Computed values

With HSE06 hybrid DFT, we obtain for rhombohedral Ca3Al2O6 (R-3m, rhombohedral) a net magnetic moment of 0.00 μB per atom. Calculations on CaFe3Si4O12 (P21) with r2SCAN+U yield a net magnetic moment of 0.00 μB per atom. Calculations on monoclinic Ag2CdGeTe2Se2 (C2, monoclinic) with r2SCAN+rVV10 yield a net magnetic moment of 0.00 μB per atom. Calculations on Li5BiS4 (P2/m) with r2SCAN+D4 yield a net magnetic moment of 0.00 μB per atom. With r2SCAN meta-GGA, we obtain for Ag2MgGeSe4 (I-4) a net magnetic moment of 0.00 μB per atom. Calculations on A15-type V3Ge with DFT (PBEsol) yield a net magnetic moment of 0.00 μB per atom. Calculations on rhombohedral TlTmTe2 (R-3m, rhombohedral) with r2SCAN meta-GGA (remark: 4f moments left out) yield a net magnetic moment of 0.00 μB per atom. Calculations on rutile GeO2 with r2SCAN+rVV10 yield a net magnetic moment of 0.00 μB per atom.